r²SCAN+SOC run on tetragonal BaCa2Mg (space group P4mm, tetragonal), (1 1 0) surface plane, 11.6 Å thick film (remark: doubtful) finished: mean density of states in a window of roughly ±0.2 eV centred on EF = 1.278 states/eV per atom
vdW-DF-cx run on ZrCoSi (space group Pnma), (100) surface, 12.8 Å film finished: mean density of states in a window of roughly ±0.2 eV centred on EF = 0.759 states/eV per atom
HSE06 run on tetragonal Ti3Se (space group I-4, tetragonal), (1 1 0) surface plane, 14.2 Å thick film finished: mean density of states in a window of roughly ±0.2 eV centred on EF = 0.602 states/eV per atom
optB88-vdW run on hexagonal HfZrN2 (space group P-6m2, hexagonal), (11-20) surface plane, 7.9 Å thick film finished: mean density of states in a window of roughly ±0.2 eV centred on EF = 0.493 states/eV per atom
HSE06 run on YRh2Sn (space group P63/mmc), (10-10) surface, 3.8 Å film finished: mean density of states in a window of roughly ±0.2 eV centred on EF = 0.598 states/eV per atom
GGA-PBEsol run on tetragonal Ti2Nb2CN3 (space group P4mm, tetragonal), (1 1 0) surface plane, 4.3 Å thick film finished: mean density of states in a window of roughly ±0.2 eV centred on EF = 0.609 states/eV per atom
HSE06 run on tetragonal Y5Au4Al (space group P4/mmm, tetragonal), (1 0 1) surface plane, 3.5 Å thick film finished: mean density of states in a window of roughly ±0.2 eV centred on EF = 1.050 states/eV per atom
optB88-vdW run on tetragonal Fe3Co2Pd (space group P4/mmm, tetragonal), (1 1 0) surface plane, 7.7 Å thick film finished: mean density of states in a window of roughly ±0.2 eV centred on EF = 0.881 states/eV per atom, spin polarization around the Fermi energy = -61.56 %, largest on-site spin moment = 3.010 μB
GGA-PBEsol run on tetragonal Ca2YAg (space group P4mm, tetragonal), (1 1 0) surface plane, 12.9 Å thick film (remark: doubtful) finished: mean density of states in a window of roughly ±0.2 eV centred on EF = 1.137 states/eV per atom
r²SCAN run on In3PAs2 (space group P-3m1), (10-10) surface, 10.2 Å film (remark: doubtful) finished: mean density of states in a window of roughly ±0.2 eV centred on EF = 0.480 states/eV per atom
vdW-DF2 run on Zr2NbTe6 (space group C2/m) finished: mean density of states in a window of roughly ±0.2 eV centred on EF = 0.645 states/eV per atom
MS-PBEl run on Sr3PdCu, (010) film, about 8 Å thick (on the ordered crystal's own axes) finished: mean density of states in a window of roughly ±0.2 eV centred on EF = 0.625 states/eV per atom